- low-density a-InGaZnO4 model with ρ = 5.24 g·cm⁻³, O atom (bonded to 2 Ga and 1 Zn at 1.82 to 1.97 Å), melt-quench model no. 8, without defects: LAK on r2SCAN geometries (remark: such values missed their lab check; a learned potential made the glass) quadrupole coupling C_Q of ¹⁷O 4.41 MHz